Calculated properties

Calculations on gold on the carbon site (Au_{C}) in cubic HfC (hafnium carbide) in Fm-3m, cubic with RPBE on r2SCAN geometries (remark: not checked against measurements) yield a solution energy of Au relative to bulk Au and diamond of 4.30 eV.
With GGA-PBEsol, we obtain for Co diffusion along the Σ7 (0001) twist grain boundary in hcp Ru (remark: the same calculation in r2SCAN missed its lab check) an E_seg relative to the most stable bulk Ru site (negative = bound) of -0.19 eV.
With PBEsol ΔSCF on r2SCAN+rVV10 geometries, we obtain for a C atom (in C8H26HfN4; bonded to 3 H and N; one of 8 alike) of reacted Hf(NMe2)4 (turned into C8H26HfN4 (with H2 from the slab, on O)) on hydroxylated β-Ga2O3(010) surface with 5.8 terminal and 5.8 bridging OH groups per nm² (surface coverage 0.73 nm⁻²) (remark: its lab check passed, but had no case like this; other products may be lower) a C 1s binding energy (referenced to the vacuum level of the adsorbate-free surface, calibrated to one measured line) of 290.76 eV.
With HSE, we obtain for the titanium–zirconium complex (Ti_{Al}–Zr_{Al}) in wurtzite aluminum nitride (charge -1, spin 1/2, about Cs symmetry, nucleus: Zr with 5 N at 2.09 to 2.59 Å, part of the defect and with the most spin) (remark: the ground state is unsure) a site spin magnetisation (Voronoi-cell integration) of 0.433 electrons, a s-projected spin magnetization within the atom's PAW sphere of 0.027 electrons, a d-orbital spin population in the atom's PAW sphere of 0.268 electrons and a f-orbital spin population in the atom's PAW sphere of 0.001 electrons.
Calculations on a cubic GaN (100) slab model (rock salt, Fm-3m, 8 cation layers, no substrate) (2×2 surface unit cell, area 36 Å², HF adsorbed on both sides, 2 on each) with r2SCAN+rVV10 (remark: not checked against measurements; the film left that phase as it relaxed, and what it became depends on the search; sensitive to the arrangement of H) yield an abs(E_vac(top face) − E_vac(bottom face)) of 0.01 eV.
Calculations on tantalum on the hafnium site (Ta_{Hf}) in polar orthorhombic hafnia in Pca21, orthorhombic (charge -2, spin 1/2, about C1 symmetry, nucleus: Hf with 7 O at 2.05 to 2.44 Å, 3.09 Å from the atom with the most spin) with r2SCAN on HSE06 geometries (remark: hardly checked against measurements for such a metal; this charge is never the stable one; the electron may be partly the host's own; the isotropic part lacks core polarization) yield a ¹⁷⁷Hf Fermi contact hyperfine interaction of 19.7 MHz and a dipolar ¹⁷⁷Hf hyperfine coupling constant T (A∥ = a_iso + 2T) of 3.82 MHz.
With LAK on r2SCAN geometries, we obtain for C-substituted GaP (F-43m, P-site dopant fraction 6.25%, dopant concentration 1.5×10²¹ cm⁻³) (periodic charge-neutral doping, pristine r2SCAN lattice constants, SOC not included) (remark: the same calculation in HSE06 missed its lab check) a rigid-band optical mass of the undoped host at the same hole density of 0.510 m₀ and an unscreened intraband plasma energy ħω_p of the dopant-free host with the Fermi level rigidly shifted to the same hole density of 2.04 eV.
With r2SCAN + T-matrix and Boltzmann transport, we obtain for Cr on In's site in zinc-blende InAs in F-43m (charge +1, 2 unpaired electrons, no free-carrier scattering, 1e20 defects/cm³) (remark: this method missed its lab check on dopants that give free carriers; the defect's scattering is probably a little low; leaves out scattering by the defect's spin or reorientation; the host's gap nearly or wholly closes in this functional) a κL (300 K, defect IFC perturbation only) of 17.5 W m-1 K-1.
Calculations on a Si atom (bonded to 3 O at 1.60 to 1.72 Å and 1 N at 1.73 Å; 1.5 Å from the defect's centre; 1.0 Å into the amorphous SiO2 from the interface at the N face (000-1) of GaN) at an O vacancy (charge +2; 1.7 Å into the amorphous SiO2 from the interface at the N face (000-1) of GaN) in a stack of SiO2 on the polar faces of GaN with HSE (remark: one small model of the interface; atoms move off their sites) yield a silicon partial atomic charge (IAO scheme, ground state) of 1.72 e.
With r²SCAN, we obtain for interstitial nitrogen atom at an I₂-type stacking fault on (0001) in hexagonal Hf (hafnium) in P63/mmc, hexagonal a nearest-neighbour distance of N at the lowest-energy site in the fault of 2.211 Å, a nearest-neighbor distance of N far from the fault of 2.223 Å and a relaxation volume Ω_rel in the bulk-like region distant from the fault of 3.6 Å^3.
With HISS, we obtain for Zn_Hf point defect close to the interface of amorphous HfO2 on amorphous InGaZn4O7 (distance to interface 2 = 1.1 Å, in a-HfO2, O coordination number 6) (remark: one site in one model; involves a charge at which the stack's own anions bond to each other; not converged with the cell's size; the same calculation in HSE06 missed its lab check) an effective correlation energy U_eff at charge state -1 of -0.31 eV.
Calculations on an extra Ru atom in amorphous TaN (relaxed from the largest voids, mean over sites) with RPBE on r2SCAN geometries (remark: the same calculation in r2SCAN missed its lab check; a learned potential made the glass; some hops end in hardly any well; an estimate, as the glass settled further at some sites; single hops understate the barrier to diffusion) yield an insertion energy at the transition state of the easiest hop, with respect to bulk Ru of 2.41 eV.
With harmonic transition-state theory on rev-vdW-DF2, we obtain for the reaction AlH2Br* → AlHBr* + H* on Al-terminated D023-ZrAl3(110) (remark: this method missed its lab check on barriers) a base-10 logarithm of the forward reaction rate constant in s⁻¹ at 200 °C of 10.0, a base-10 logarithm of the forward reaction rate constant in s⁻¹ at 300 °C of 10.6, a base-10 logarithm of the forward reaction rate constant in s⁻¹ at 400 °C of 11.1, a log10 of the backward rate constant in site⁻¹ s⁻¹ at 300 °C and unit coverages of 11.7 and a reactive sticking coefficient at 300 °C (log10) of 0.0.
With GGA-PBEsol, we obtain for interstitial Cl in zinc-blende BP in F-43m (charge +1) (remark: from a small supercell, whose images affect the defect strongly) a d(Cl–B) to the closest B atom of 1.75 Å, a bond-stretching force constant k between Cl and its nearest B neighbor of 17.4 eV/Å², a d(Cl–P) to the closest P atom of 1.95 Å, a bond-stretching force constant k between Cl and its nearest P neighbor of 19.7 eV/Å², a distance between Cl and its 2nd closest neighboring B atom of 2.32 Å and a radial Cl–B force constant kr (2nd closest neighbouring B atom) of 4.3 eV/Å².
Calculations on chlorine trapped by the tungsten vacancy in tetragonal WSi2 (tungsten disilicide) in I4/mmm, tetragonal (chlorine with 5 Si in its first coordination shell) with r²SCAN yield a Cl Bader charge of -1.04 e and a Cl Bader volume of 15.9 Å^3.
With HSE, we obtain for Hf on In's site next to a vacancy of In in bixbyite In2O3 in Ia-3 (charge -1, spin 1/2, on the In site with 6 O at a mean 2.18 Å and the In site with 6 O at a mean 2.19 Å, about C1 symmetry, nucleus: O with 4 In at 2.14 to 2.27 Å, 2.67 Å from the atom with the most spin) (remark: this charge is never the stable one) a ¹⁷O isotropic hyperfine coupling constant of -3.81 MHz, a ¹⁷O anisotropic hfi parameter (A∥ − a)/2 of -7.41 MHz, a ¹⁷O NQCC of 1.66 MHz, an electric field gradient asymmetry parameter of 0.82, a site spin magnetisation (Voronoi-cell integration) of 0.038 electrons and a s-projected spin magnetization within the atom's PAW sphere of 0.001 electrons.
Calculations on CoCp2 adsorbed on bare bixbyite Y2O3(111) (coverage 0.52 per nm², intact) with r2SCAN+rVV10 (remark: partly dissociated, with a bond stretched by over 18%) yield a shortest bond from adsorbate C to surface Y of 2.76 Å, a shortest bond from adsorbate Co to surface O of 1.84 Å, a largest Co-C bond length change upon adsorption of 2.442 Å, a largest C-C bond length change upon adsorption of -0.049 Å and a largest C-H bond length change upon adsorption of 0.046 Å.
Calculations on an O atom (bonded to 2 In and 2 Zn; 3.84 Å from the defect) at interstitial H (charge -1; as a hydroxyl; nearest metals Zn at 2.3 Å, Zn at 2.5 Å, In at 2.6 Å, In at 2.6 Å and In at 2.8 Å) in non-crystalline In-Zn oxide of metal composition In:Zn = 1:2 with r²SCAN (remark: such values missed their lab check; a learned potential made the glass; it may ionize in a larger cell; metals trap two of the electrons, and in HSE06 such forms are almost never as stable as charge +1; includes a lasting rearrangement of the glass) yield a ¹⁷O QCC (C_Q) of 2.96 MHz and a quadrupolar asymmetry parameter ηQ of 0.73.
With HSE, we obtain for the fluorine–fluorine complex (F_{O}–F_{O}) in θ-aluminum oxide (charge +1, spin 1/2, on the O site with 3 Al at a mean 1.83 Å and the O site with 3 Al at a mean 1.79 Å, about C1 symmetry, nucleus: O with 4 Al at 1.76 to 1.98 Å, 1.76 Å from the atom with the most spin) (remark: this charge is never the stable one) a smallest-magnitude principal value of the ¹⁷O hyperfine tensor of -51.5 MHz, a ¹⁷O HFC principal value Aii (second largest in magnitude) of -51.9 MHz, a largest-magnitude principal value of the ¹⁷O hyperfine tensor of -71.4 MHz and a core-polarization contribution to the ¹⁷O isotropic hyperfine coupling constant of 4.12 MHz.
Calculations on Zr migration by the vacancy mechanism in Ni2Si in Pnma (on Ni's site, paired with a vacancy of Ni, axes b < a < c) with PBEsol on r2SCAN geometries (remark: not checked against measurements) yield a vacancy–solute binding energy, positive for attraction of 0.46 eV.
With HSE06 on r2SCAN+rVV10 geometries, we obtain for a Pbcn ZrO2 (010) slab in vacuum (6 cation layers) (Miller indices referred to a 5.0 × 5.6 × 5.2 Å cell, 1 H2O adsorbed per 26 Å² surface cell on each side) (remark: not checked against measurements; the Pbcn crystal isn't quite a minimum; it may have no barrier to the lower form; only metastable) an E_rel w.r.t. monoclinic P21/c bulk and H2O(g) at 0 K of 250.0 meV per cation.
Calculations on the aqueous cleavage of the Zn-O bond of Zn(OH)(H2O)2-OZn(OH)(H2O)2 (a cluster model of an oxide of In, Ga, Zn or Sn, such as IGZO or ITO) by acid hydrolysis with H3O⁺ (3 more waters included explicitly, 1 mol dm⁻³ etchant, proceeds by hydrolysis) with LC-ωPBE-D3(BJ)/SMD//B3LYP-D4 (remark: this method missed its lab check; the change with temperature is unreliable; the metal has fewer neighbors than in many solids, so may react far more easily than its film; the metal may hold too few waters; ωB97M-V's barriers on metals are below measured ones; forms with a further bridge, which can be much lower, were left out) yield a base-10 logarithm of the per-bond Eyring rate in s⁻¹ at 80 °C and an etchant concentration of 1 mol L⁻¹ of 7.1 and a base-10 logarithm of the per-bond Eyring rate in s⁻¹ at 160 °C and an etchant concentration of 1 mol L⁻¹ of 8.2.
Calculations on monoclinic (P21/c) HfO2 with Y on 12.5% of the cation sites and W on 6.25% of the cation sites (stress-free, one quasi-random Hf26Y4W2O64 cell) with GGA-PBEsol (remark: not checked against measurements) yield a calculated bandgap energy (counting any defect levels) of 2.36 eV.
With PBE0-D4//rev-vdW-DF2, we obtain for the sublimation 2 HgI2(s) → Hg2I4(g) (layered structure, space group P42/nmc, 2 formula units per primitive cell) (remark: the same calculation in rev-vdW-DF2 missed its lab check on differences between like compounds; the volume may be wrong, to judge by measurements) a static energy of sublimation ΔE_sub, phonons and molecular vibrations excluded of 171.8 kJ mol⁻¹ and a molar enthalpy of sublimation at T = 298 K of 166.8 kJ mol⁻¹.
With r2SCAN + defect scattering theory, we obtain for interstitial O next to a vacancy of La in LaSi2 in I41/amd (remark: not checked against measurements; probably only metastable against splitting into two defects) a Tr(Δρ0)/(3c) (c → 0) of 24.4 μΩ cm per at.%, a Δρ0,a/c in the dilute limit of 22.0 μΩ cm per at.% and an out-of-plane (c-axis) residual resistivity per at.%, dilute limit of 29.3 μΩ cm per at.%.
With RPBE, we obtain for Cl substituting for Co at the coincidence interface of Si-terminated CoSi2(111) with Ta-terminated WC-type TaN(0001) (one solute atom per 0.86 nm², matched at 7:12 surface cells, rotated by 10.9°, TaN strained by -2.2% and -2.2%) (remark: not checked against measurements; an idealized interface, with no sites tried inside the TaN; the solute relaxes over 1 Å off that site) an impurity segregation energy at the most favourable site with respect to a substitutional lattice site in bulk CoSi2 (negative = exothermic) of -0.41 eV.
With r2SCAN+rVV10, we obtain for layered hexagonal (held flat) ZnO with Na on 16.7% of the cation sites and Ga on 16.7% of the cation sites (stress-free, one quasi-random Zn32Na8Ga8O48 cell) an ECN(Zn) of 4.3, a mean bond length at Zn sites of 2.023 Å, an ECN(Na) of 4.9, a mean bond length at Na sites of 2.215 Å, an ECN(Ga) of 4.5 and a mean bond length at Ga sites of 1.923 Å.
Calculations on thermal ALD cycle CoCl2/purge/1,3-cyclohexadiene/purge for Co growth on Co(0001) (doses: 10 Pa for 2 s then 100 Pa for 10 s, with 5 s purges, chd: 1,3-cyclohexadiene) with a mean-field microkinetic model on RPBE//rev-vdW-DF2 (worse than guessing on published processes) (remark: this model missed its lab check; growth may be false or begin too cold, as the functionals may put it too far downhill; saturation is unsure, as dense layers rebuild the surface; no growth of Co) yield a net Co atom uptake per ALD cycle at 100 °C of 0.00 atoms/nm², a net Co atom uptake per ALD cycle at 200 °C of 0.00 atoms/nm², a net Co atom uptake per ALD cycle at 300 °C of 0.00 atoms/nm² and a net Co atom uptake per ALD cycle at 400 °C of 0.00 atoms/nm².
Calculations on HCl* decomposition into Cl* and H* on the Si-terminated (110) surface of Mo3Si precovered with 11.8 N atoms per nm² (simulation cell of 1.35 nm² in the surface plane) with RPBE//rev-vdW-DF2 (remark: the surface itself rearranges; the layer rearranges into a higher form than its reference, and a lower one may exist; the layer has a lower arrangement that the search missed; counts from the reactant's rearranged layer; the top may be too high, as its layer is in a higher form than the reactant's; may include a further rebuilding of the surface; the barrier may be far too high, as the top wasn't joined to the reactant; no saddle, as the path falls straight to the products) yield a proposed-path E_max relative to infinitely separated product adsorbates of 3.03 eV.
With HSE, we obtain for As on Si's site next to a vacancy of Si in 4H-SiC in P63mc (in its lowest form at each charge) (remark: not checked against measurements) a min eig(Pij), elastic dipole tensor, q = -3, EF − E_VBM = 0 (positive for expansion) of 7.1 eV, a middle of the three eigenvalues of the elastic dipole P, charge state q = -3, Fermi level pinned at the VBM, P > 0 for expansion of 7.8 eV and a maximum eigenvalue of the elastic dipole tensor Pij for q = -3 and EF = E_VBM (positive = expansive) of 16.5 eV.
Calculations on GaSb (F-43m) with C on 3.12% of the Sb sites (5.5×10²⁰ cm⁻³) (periodic array of neutral dopants, at the undoped r2SCAN+rVV10 lattice) with r²SCAN (remark: the same calculation in HSE06 missed its lab check) yield a rigid-band optical mass change on switching on spin-orbit coupling (undoped host at the same hole concentration) of 27 %.
Calculations on a Ga atom (bonded to 4 O at 1.82 to 1.89 Å) (the lower in coupling of 2 such) in non-crystalline Ga-Zn oxide of metal composition Ga:Zn = 1:2 (quenched, defect-free, sample ID 7) with HSE06 on r2SCAN geometries (remark: such values missed their lab check; a learned potential made the glass) yield a quadrupole interaction constant C_Q of the ⁷¹Ga nucleus of 14.5 MHz.